Simulation summary

According to r2SCAN, TlAlO2 in R-3c, no. 167 has a mean electron effective mass of 0.63 electron masses.